the gas-phase reaction BiPh3 + NH3 → BiPh2(NH2) + C6H6 / transition-state theory on ωB97M-V//PBE0-D3(BJ) (remark: not checked against measurements; the barrier from the reactants' complex may be much higher) / log10(k′/s⁻¹), with k′ the pseudo-first-order rate constant at 100 Pa co-reactant and 200 °C: -15.6 / log10(k′/s⁻¹), with k′ the pseudo-first-order rate constant at 100 Pa co-reactant and 300 °C: -12.4 / log10(k′/s⁻¹), with k′ the pseudo-first-order rate constant at 100 Pa co-reactant and 400 °C: -10.1